r2SCAN + T-matrix and Boltzmann transport predicts that the N(O) defect in wurtzite beryllium monoxide [P6₃mc] (charge state -1, free-carrier scattering neglected, defect concentration 1 × 10²⁰ cm⁻³, directionally averaged) (remark: this method missed its lab check on dopants that give free carriers; the defect's scattering is probably a little low; the change in the bonds probably reaches beyond the atoms calculated) has a phonon thermal conductivity at 200 K of 548 W m⁻¹ K⁻¹, a phonon thermal conductivity at 400 K of 206 W m⁻¹ K⁻¹ and a phonon thermal conductivity at 600 K of 125 W m⁻¹ K⁻¹.
HSE06 (partly with r2SCAN force constants) + T-matrix and Boltzmann transport predicts that the In(Si) defect in β-trisilicon tetranitride (1E20 defects/cm3 of charge -3, In shifted off its lattice site (interstitial-like, adjacent vacancy), no phonon scattering by carriers, direction-averaged) (remark: the same calculation in r2SCAN missed its lab check on dopants that give free carriers; the defect's scattering is probably a little low; this method makes the pure crystal's conductivity far too high) has a phonon thermal conductivity at 200 K of 77.8 W m⁻¹ K⁻¹, a phonon thermal conductivity at 400 K of 49.5 W m⁻¹ K⁻¹ and a phonon thermal conductivity at 600 K of 38.2 W m⁻¹ K⁻¹.
r2SCAN + T-matrix and Boltzmann transport gives the B(Ga) defect in alpha-gallium sesquioxide (isotropic average, 1×10²⁰ cm⁻³ neutral defects, B displaced from the lattice site after relaxation) (remark: this method missed its lab check; the change in the bonds probably reaches beyond the atoms calculated) a phonon thermal conductivity at 200 K of 21.6 W m⁻¹ K⁻¹, a phonon thermal conductivity at 400 K of 10.4 W m⁻¹ K⁻¹ and a phonon thermal conductivity at 600 K of 7.01 W m⁻¹ K⁻¹.
HSE06 (partly with r2SCAN force constants) + T-matrix and Boltzmann transport gives the W(C) defect in carbon [Fd3̄m] (charge state 0, 2 unpaired spins, defect concentration 1e20 cm⁻³) (remark: the same calculation in r2SCAN missed its lab check; leaves out scattering by the defect's spin or reorientation; from a small supercell, whose images affect the defect strongly) a phonon thermal conductivity at 200 K of 473 W m⁻¹ K⁻¹, a phonon thermal conductivity at 400 K of 431 W m⁻¹ K⁻¹ and a phonon thermal conductivity at 600 K of 406 W m⁻¹ K⁻¹.
HSE06 (partly with r2SCAN force constants) + T-matrix and Boltzmann transport gives C on Ga's site in zinc-blende GaP [F-43m] (charge +1, no free-carrier scattering, 1e20 defects/cm³) (remark: the same calculation in r2SCAN missed its lab check on dopants that give free carriers; the defect's scattering is probably a little low) a phonon thermal conductivity at 200 K of 86.0 W m⁻¹ K⁻¹, a phonon thermal conductivity at 400 K of 47.5 W m⁻¹ K⁻¹ and a phonon thermal conductivity at 600 K of 33.1 W m⁻¹ K⁻¹.
PBEsol (partly with r2SCAN force constants) + T-matrix and Boltzmann transport gives the Sn(Hf) defect in monoclinic hafnium(IV) oxide (charge state -2, free-carrier scattering neglected, defect concentration 1 × 10²⁰ cm⁻³, directionally averaged) (remark: the same calculation in r2SCAN missed its lab check on dopants that give free carriers; the defect's scattering is probably a little low; the host's anharmonic force constants fit less well than usual) a phonon thermal conductivity at 200 K of 16.5 W m⁻¹ K⁻¹, a phonon thermal conductivity at 400 K of 8.40 W m⁻¹ K⁻¹ and a phonon thermal conductivity at 600 K of 5.84 W m⁻¹ K⁻¹.
PBEsol (partly with r2SCAN force constants) + T-matrix and Boltzmann transport predicts that Re on Al's site in wurtzite AlN [P63mc] (charge +2, 2 unpaired electrons, no free-carrier scattering, 1e20 defects/cm³, averaged over directions) (remark: the same calculation in r2SCAN missed its lab check on dopants that give free carriers; the defect's scattering is probably a little low; leaves out scattering by the defect's spin or reorientation) has a phonon thermal conductivity at 200 K of 110 W m⁻¹ K⁻¹, a phonon thermal conductivity at 400 K of 77.1 W m⁻¹ K⁻¹ and a phonon thermal conductivity at 600 K of 58.9 W m⁻¹ K⁻¹.
HSE06 (partly with r2SCAN force constants) + T-matrix and Boltzmann transport predicts that the Zr(Ga) defect in wurtzite gallium mononitride (charge state +1, free-carrier scattering neglected, defect concentration 1 × 10²⁰ cm⁻³, directionally averaged) (remark: the same calculation in r2SCAN missed its lab check on dopants that give free carriers; the defect's scattering is probably a little low; from a small supercell, whose images affect the defect strongly) has a phonon thermal conductivity at 200 K of 225 W m⁻¹ K⁻¹, a phonon thermal conductivity at 400 K of 118 W m⁻¹ K⁻¹ and a phonon thermal conductivity at 600 K of 81.5 W m⁻¹ K⁻¹.
PBEsol (partly with r2SCAN force constants) + T-matrix and Boltzmann transport gives the Ga(In) defect in zinc blende indium monophosphide [F4̄3m] (charge state 0, 1×10²⁰ defects per cm³) (remark: the same calculation in r2SCAN missed its lab check) a phonon thermal conductivity at 200 K of 49.0 W m⁻¹ K⁻¹, a phonon thermal conductivity at 400 K of 24.1 W m⁻¹ K⁻¹ and a phonon thermal conductivity at 600 K of 14.9 W m⁻¹ K⁻¹.
PBEsol (partly with r2SCAN force constants) + T-matrix and Boltzmann transport gives the I(C) defect in 4H-carborundum [P6₃mc] (polytype 4H, site C_h, q = +3, N_def = 1E20 cm^-3, carrier scattering excluded, direction-averaged) (remark: the same calculation in r2SCAN missed its lab check on dopants that give free carriers; the defect's scattering is probably a little low; from a small supercell, whose images affect the defect strongly) a phonon thermal conductivity at 200 K of 186 W m⁻¹ K⁻¹, a phonon thermal conductivity at 400 K of 102 W m⁻¹ K⁻¹ and a phonon thermal conductivity at 600 K of 74.4 W m⁻¹ K⁻¹.
HSE06 (partly with r2SCAN force constants) + T-matrix and Boltzmann transport predicts that the Al(In) defect in zinc blende indium monoarsenide (charge state 0, 1×10²⁰ defects per cm³) (remark: the same calculation in r2SCAN missed its lab check) has a phonon thermal conductivity at 200 K of 30.9 W m⁻¹ K⁻¹, a phonon thermal conductivity at 400 K of 15.6 W m⁻¹ K⁻¹ and a phonon thermal conductivity at 600 K of 10.0 W m⁻¹ K⁻¹.
PBEsol (partly with r2SCAN force constants) + T-matrix and Boltzmann transport gives the S(O) defect in magnesium monoxide [Fm3̄m] (charge state 0, 1×10²⁰ defects per cm³) (remark: the same calculation in r2SCAN missed its lab check) a phonon thermal conductivity at 200 K of 63.3 W m⁻¹ K⁻¹, a phonon thermal conductivity at 400 K of 31.9 W m⁻¹ K⁻¹ and a phonon thermal conductivity at 600 K of 21.0 W m⁻¹ K⁻¹.